CrCsAs2S7 in C2, on the lattice of CsCrP2S7 by DFT (LDA) -> largest spin moment on one atom 2.847 μB
ZrVSi2O7 in C2, spins alternating (110) planes by RS-DDH -> largest spin moment on one atom 2.658 μB